Computed values

trigonal Ti2Pt3S4Se6 (No. 156), at 4 GPa / r2SCAN+D3(BJ) / cell volume per atom: 19.0 A^3/atom
monoclinic LaPbHfAs3 (No. 11) / GGA-PBEsol / computed VBM–CBM gap: 0.00 eV